Relaxed structures from a DFT study of Zr on Al's site in Al2SbAs (P-4m2)

They can include metastable forms and reference structures, such as a clean host or a free molecule. Learned potentials proposed many of the starting structures, and made any amorphous part.

A periodic cell (Al23As12Sb12Zr, charge -1), relaxed in DD-RSH-CAM:
48
Lattice="-4.1789 -8.3578 -5.9181 4.1789 -8.3578 5.9181 -8.3578 4.1789 5.9181" pbc="T T T"
Zr -4.201 -6.25 -3.821
As -6.612 -6.291 -2.826
Al -2.05 -12.547 -1.627
Al -6.288 -8.426 -1.623
Al -2.034 -8.397 -1.588
Al -6.286 -4.135 -1.649
Al -2.053 -4.135 -1.588
Sb -0.007 -16.557 0.032
Sb 0.002 -12.675 0.019
Sb 0.024 -8.395 0.045
Sb -4.175 -8.33 -0.049
Sb -8.366 -4.163 -0.021
Sb -4.186 -4.2 -0.045
Sb 0.019 -4.129 0.038
Al -4.192 -10.435 1.538
Al -0.002 -10.551 1.56
Al -8.343 -6.264 1.563
Al -4.181 -6.267 1.579
Al 0.004 -6.259 1.56
Al -8.243 -2.079 1.555
Al -4.135 -2.106 1.557
Al 0.049 -1.979 1.564
As -6.272 -10.445 2.918
As -2.106 -10.424 2.911
As -2.083 -6.269 2.934
As 2.074 -6.274 2.949
As -6.193 -2.094 2.949
As -2.052 -2.121 2.917
As 2.061 -10.445 2.957
As -10.412 -6.267 2.952
As -6.269 -6.266 2.952
As -10.14 -2.09 3.108
Al -6.309 -12.514 4.309
Al -6.301 -8.371 4.301
Al -2.092 -8.357 4.277
Al 2.117 -8.352 4.302
Al -6.275 -4.178 4.319
Al -2.077 -4.186 4.285
Al -6.274 -0.006 4.321
Sb -0.002 -8.376 5.883
Sb -4.183 -8.349 5.883
Sb -4.168 -4.181 5.895
Sb 0.014 -4.179 5.883
Sb -4.177 -0.024 5.922
Al -4.239 -6.267 7.492
Al -0.159 -6.276 7.457
Al -4.207 -2.104 7.504
As -2.183 -6.268 8.881

A periodic cell (Al23As12Sb12Zr, net moment 1 μB), relaxed in DD-RSH-CAM with forces of up to 0.18 eV/Å left:
48
Lattice="-4.1789 -8.3578 -5.9181 4.1789 -8.3578 5.9181 -8.3578 4.1789 5.9181" pbc="T T T"
Zr -4.181 -6.262 -4.006
As -6.549 -6.278 -2.859
Al -2.089 -12.535 -1.622
Al -6.321 -8.402 -1.586
Al -2.029 -8.386 -1.562
Al -6.326 -4.146 -1.596
Al -2.035 -4.136 -1.556
Sb -4.181 -8.34 -0.047
Sb -8.383 -4.163 0.019
Sb -4.188 -4.193 -0.046
Al -4.193 -10.441 1.546
Al -0.006 -10.493 1.576
Al -8.342 -6.264 1.589
Al -4.181 -6.267 1.566
Al 0.003 -6.266 1.589
Al -8.238 -2.069 1.579
Al -4.141 -2.098 1.556
Al 0.038 -2.038 1.581
As -6.266 -10.448 2.928
As -2.111 -10.449 2.922
As -6.254 -6.263 2.949
As -2.095 -6.268 2.933
As -2.067 -2.095 2.928
As 2.07 -10.456 2.952
As -10.421 -6.255 2.958
As 2.085 -6.27 2.956
As -6.186 -2.093 2.958
As -10.176 -2.08 3.09
Al -6.268 -12.527 4.292
Al -6.258 -8.363 4.287
Al -2.096 -8.362 4.28
Al 2.079 -8.36 4.294
Al -6.256 -4.18 4.316
Al -2.089 -4.178 4.288
Al -6.265 -0.002 4.316
Sb -8.361 -12.499 5.883
Sb -8.348 -8.387 5.878
Sb -4.169 -8.353 5.893
Sb -0.015 -8.368 5.888
Sb -4.165 -4.182 5.905
Sb -0.008 -4.18 5.89
Sb -4.201 -0.014 5.945
Sb -8.319 -4.193 5.951
Sb -8.32 0.02 5.956
Al -4.224 -6.271 7.492
Al -0.139 -6.274 7.465
Al -4.195 -2.107 7.51
As -2.164 -6.273 8.875

A periodic cell (Al23As12Sb12Zr, charge -1, net moment 2 μB), relaxed in DD-RSH-CAM with forces of up to 0.12 eV/Å left:
48
Lattice="-4.1789 -8.3578 -5.9181 4.1789 -8.3578 5.9181 -8.3578 4.1789 5.9181" pbc="T T T"
Zr -4.161 -5.92 -3.678
As -6.612 -6.413 -2.936
Al -6.309 -4.222 -1.767
Al -2.042 -4.223 -1.718
Al -2.063 -12.54 -1.609
Al -6.355 -8.468 -1.621
Al -1.982 -8.453 -1.551
Sb -4.185 -4.254 -0.16
Sb -4.194 -8.361 -0.095
Sb -8.319 -4.197 -0.052
Sb -0.01 -4.115 -0.008
Sb 0.011 -16.403 0.184
Al -4.221 -10.439 1.529
Al -4.186 -6.281 1.519
Al -8.178 -2.116 1.533
Al -4.127 -2.145 1.485
Al 0.049 -1.964 1.542
Al 0.016 -10.51 1.633
Al -8.329 -6.272 1.566
Al 0.006 -6.226 1.572
As -6.278 -10.439 2.948
As -2.139 -10.429 2.9
As -10.412 -6.288 2.938
As -6.243 -6.269 2.934
As -2.105 -6.275 2.909
As -6.145 -2.116 2.932
As -2.065 -2.148 2.881
As 2.083 -10.404 3.021
As 2.071 -6.277 2.98
As -10.069 -2.229 3.051
Al -6.282 -8.351 4.315
Al -2.125 -8.359 4.27
Al -6.26 -4.189 4.318
Al -2.091 -4.2 4.274
Al -6.276 -0.016 4.31
Al -6.337 -12.484 4.391
Al 2.158 -8.308 4.407
Sb -8.357 -8.365 5.915
Sb -0.036 -8.363 5.884
Sb -4.183 -8.348 5.918
Sb -4.163 -4.185 5.906
Sb -0.006 -4.194 5.887
Sb -4.208 -0.045 5.949
Sb -8.297 -4.204 5.997
Al -4.254 -6.255 7.521
Al -0.227 -6.273 7.48
Al -4.212 -2.118 7.536
As -2.224 -6.239 8.932
